- wurtzite gallium nitride (P6_3mc), fluorine–scandium complex (FN–ScGa), charge state 0: r²SCAN (remark: such values missed their lab check, which had only other elements) initial-state ΔBE(Ga 2p) vs. defect-free crystal (single atom at r = 3.7 Å from defect center) 0.00 eV
- bare m-WO3(001) surface, ordered monolayer of the phosphonic acid C6H2F5O3P (R-PO(OH)2 → RPO3H* + H*, R = pentafluorophenyl, H* on a surface anion), 2-molecule cell, 3.69 molecules/nm²: rev-vdW-DF2 (remark: this kind of calculation missed its lab check; such changes were mostly too negative; protons moved, so the layer isn't quite the equation's product) coating-induced vacuum level shift without band bending -0.56 eV
- MoCl5 adsorbed on O-precovered Mo(321) with 10.8 O atoms per nm², simulation cell of 1.11 nm² in the surface plane: RPBE//rev-vdW-DF2 (remark: the same calculation in rev-vdW-DF2 missed its lab check on clean surfaces; the layer rearranges into a higher form than its reference, and a lower one may exist; an adsorbed state may be short-lived; it may split as it lands) binding energy to the surface (negative if bound) -1.08 eV
- cubic yttrium oxide (Ia-3), germanium–vacancy complex (GeY–VO), q = -2, S = 1/2, 6-fold coordinated Y site with a mean O–Y distance of 2.28 Å, approximate C1 symmetry: DD-PBE0 on HSE06 geometries total spin-up minus spin-down population of the Ge atoms 0.62 electrons, total spin-up minus spin-down population of the O atoms 0.23 electrons, total spin-up minus spin-down population of the Y atoms 0.14 electrons
- monoclinic HfO2 (P21/c), Mg on Hf's site next to Zr on Hf's site, charge -1, spin 1/2, about C1 symmetry, nucleus: Hf with 7 O at 2.03 to 2.21 Å, 2.16 Å from the atom with the most spin: r2SCAN on HSE06 geometries (remark: this charge is never the stable one; the isotropic part lacks core polarization) isotropic component of the ¹⁷⁷Hf hyperfine tensor -19.4 MHz, ¹⁷⁷Hf anisotropic hyperfine parameter b (A∥ = a + 2b) -0.79 MHz
- cubic Sc2O3 (Ia-3), Al on Sc's site next to F on O's site, charge 0, C1 symmetry: PBEsol at r2SCAN's lattice mean separation of the defect's aluminum atom from 2 neighbouring oxygen atoms 1.918 Å, F–Al bond length at the defect 2.016 Å
- near-interface H_i at the In0.5Ga0.5As(110)/Al2O3 interface, 0.1 Å into the amorphous Al2O3 from interface 2, the lower (110) face of In0.5Ga0.5As against Al2O3, bonded to 1 As at charge +1, bonded to 1 As at charge -1, Fermi level at the VBM of In0.5Ga0.5As, against H2 molecules: HSE (remark: one site in one model; not checked against measurements) E_f (q = +1) -0.45 eV, E_f (q = 0) 0.93 eV
- reaction SiH3Cl* → SiH2Cl* + H* on Si-terminated CoSi2(111) precovered with 3.4 (EtCp) per nm², simulation cell of 1.49 nm² in the surface plane: harmonic transition-state theory on rev-vdW-DF2 (remark: this method missed its lab check on clean surfaces' barriers; the layer has a lower arrangement that the search missed; DFT didn't follow the whole path) log10(k1/s⁻¹), forward step, T = 200 °C -2.5, log10(k1/s⁻¹), forward step, T = 300 °C -0.2, log10(k1/s⁻¹), forward step, T = 400 °C 1.5, log10 of the reactive sticking coefficient at 300 °C, neglecting site blocking by the layer -13.1
- polar o-HfO2 with 6.25% of the cations replaced by Nd and 1.56% of the O sites left vacant as compensation, in-plane lattice fixed to the polar phase's (001) plane at 0% biaxial strain, most stable orientation of this phase, one Hf30Nd2O63 special quasirandom structure: HSE06 on r2SCAN+rVV10 geometries (remark: not checked against measurements; 4f levels left out) theoretical energy gap (counting any defect levels) 4.94 eV
- clean alpha-Al2O3 (0001), band of the antisymmetric deformation of CH3 bonded to N (mixed with the umbrella of CH3 bonded to N; 8 modes per cell) at the reacting site after the step SiMe2(NMe2)2 → SiMe2(NMe2)* + NMe2*, lateral cell size 1.4 nm²: rev-vdW-DF2 (remark: such values missed their lab check in r2SCAN+rVV10; other bonds also changed, which the equation doesn't show; the product may have lower forms) intensity-weighted band centre (harmonic) 1446 cm-1
- amorphous HfO2 sandwiched between Ti3AlC(001) electrodes, added N atom (bonded to 3 Ti at 2.01 to 2.34 Å, 2 Al at 2.07 to 2.09 Å and 1 Hf at 2.34 Å; 0.3 Å outside the electrode's outer plane) at interstitial N (0.3 Å outside the electrode's outer plane) in a stack: r²SCAN (remark: one small model of the interface; the stack's own moments are left out) net atomic charge of N from Bader analysis of the ground state -2.14 e
- vapor-phase conversion of WH3Br2 and SiH4 into WH4Br and SiH3Br by exchange of ligands: r2SCAN-D4//ωB97X-D3(BJ) (remark: not checked against measurements; strong spin-orbit coupling is left out) enthalpy change from reactants to products at 298 K 77.6 kJ/mol
- otherwise adsorbate-free InP(110) surface, reaction Cl* + H* → HCl(g) (recombinative desorption) at two bonded surface atoms (In-Cl and P-H), 1.47 nm² slab cell: transition-state theory on RPBE//r2SCAN+rVV10 (remark: r2SCAN+rVV10 missed its lab check on barriers) log10 of the rate constant in s⁻¹ at 400 °C 4.2, log10 of the rate constant in s⁻¹ at 550 °C 5.8, log10 of the rate constant in s⁻¹ at 700 °C 6.9
- ordered GeSe0.75S0.25 (P-1), nitrogen at the selenium position (NSe), chemically ordered alloy, 2i site, 3 Ge neighbors, mean bond length 2.56 Å: DD-RSH-CAM (remark: may be too deep; a lower state may be missing; this method missed its lab check on levels) ZPL energy for electron capture by the 0 charge state 1.26 eV, Franck–Condon shift for electron capture at charge 0 0.25 eV, average phonon energy for electron capture in charge state 0 35 meV, lower limit of the Huang-Rhys parameter for electron capture at q = 0 7.2, classical barrier for nonradiative electron capture in the 0 charge state 0.99 eV, vertical emission energy for radiative electron capture by the 0 state 1.00 eV
- the gas-phase ion-pair formation e⁻ + PdF(hfac) → Pd(hfac)⁺ + F⁻ + e⁻, hfac: hexafluoroacetylacetonato: ωB97M-V//ωB97X-D3(BJ) (remark: not checked against measurements) thermochemical onset at 0 K 8.66 eV
- zinc-blende ZnS, cobalt diffusing interstitially, path: the lowest for long-range travel, charge +1: GGA-PBEsol (remark: not checked against measurements) diffusion energy barrier 0.57 eV, ΔVm (> 0 if the migration barrier rises under compression) 6.7 Å^3, biaxial strain sensitivity of the activation energy for migration, (001) plane, tension positive, signed minimum over orientations -37 meV/%, highest slope of migration energy vs. tensile biaxial strain in the (001) plane among hop orientations -20 meV/%, minimum strain derivative of the migration barrier over orientations, uniaxial stress along [110] (tensile strain positive) -23 meV/%, (∂Em/∂ε)_max over orientations, uniaxial stress along [110], tension positive -7 meV/%
- Sc in place of one Mo atom 2.4 Å below the Si-terminated Mo3Si(110) surface: rev-vdW-DF2 (remark: this method missed its lab check on pure metals) formation energy of substitutional Sc on the Mo site (referenced to the elemental solids) 0.18 eV, segregation energy E_seg with respect to the same type of site at a depth of 4.1 Å (negative if this site is favoured) 0.29 eV
- gas-phase dissociative ionization e⁻ + MnCp(CO)2(NCMe) → Mn(CO)2(NCMe) + Cp⁺ + 2 e⁻, NCMe: acetonitrile: ωB97M-V//ωB97X-D3(BJ) (remark: not checked against measurements; the double hybrid and the other functionals disagree; spin-contaminated) thermochemical onset at 0 K 12.10 eV
- isolated Ta(ads) at step B (triangular microfacet) of Os(0001): GGA-PBEsol relative energy of the lower-edge step site (terrace = 0) -0.937 eV
- amorphous In-Ga-Zn oxide (In:Ga:Zn = 4:1:1), O atom (bonded to 3 In; 2.63 Å from the defect) at interstitial H (charge -1; as H on metal; nearest metals In at 1.9 Å, In at 2.0 Å, In at 2.7 Å, In at 2.9 Å and In at 3.5 Å): r²SCAN (remark: such values missed their lab check; a learned potential made the glass; usually not the lowest form at this charge) C_Q(¹⁷O) 3.83 MHz, electric-field-gradient (EFG) asymmetry η 0.73
- the gas-phase oxidative addition RhCp + SiHCl3 → RhH(SiCl3)Cp: ωB97X-D3(BJ) atomic charge of Rh in the first reactant from Hirshfeld population analysis 0.23 e, r(Si-H) for the reacting bond of reactant 2 1.47 Å, second-reactant Mayer bond order for the Si–H bond that undergoes reaction 0.94, Si Hirshfeld charge (reactant 2) 0.35 e
- W substituting for Co at the coincidence interface of Si-terminated CoSi2(111) with N-terminated WC-type TaN(0001), areal solute density 1/0.86 nm⁻², commensurate 7:12 surface cells, θ = 10.9°, ε(TaN) = -2.2%, -2.2%: GGA-PBEsol (remark: the same calculation in r2SCAN missed its lab check; an idealized interface, with no sites tried inside the TaN; a lower structure may exist; the clean interface may be only metastable; the conductor would break within itself first; the fracture surfaces are metastable) change in Griffith work of interfacial separation per solute atom (Rice-Wang, negative if embrittling), solute on the CoSi2 fracture surface 1.82 eV
- amorphous Ga2O3 (a-Ga2O3), Ga atom (bonded to 4 O; 3.83 Å from the defect) at an O vacancy holding one H (charge +1; as H on metal; the missing O was bonded to 3 Ga; nearest metals Ga at 1.7 Å, Ga at 1.9 Å, Ga at 2.3 Å, Ga at 3.0 Å and Ga at 3.7 Å): r²SCAN (remark: not checked against measurements; a learned potential made the glass; without the cell's charged background, about 0.2 eV higher per unit of positive charge; with the core hole its sign may differ) Ga 1s binding energy shift without final-state effects, relative to the Ga average in the defect-free film 0.24 eV, initial-state ΔBE(Ga 1s) vs. the same atom without the defect 0.33 eV
- reaction Ru(C2H5)Cp(CO)2* → Ru(C2H5)(CO)2* + (Cp)* on Ru(10-15) precovered with 4.1 C2H5 per nm², simulation cell of 1.69 nm² in the surface plane: RPBE//rev-vdW-DF2 (remark: the barrier may be far too high, as the path may not begin at the reactant's lowest pose; the saddle has no imaginary mode on a rigid slab; DFT didn't follow the whole path; it binds differently on the clean surface; the clean surface's value is doubtful) ETS(covered) − ETS(clean), both relative to the gas phase 2.95 eV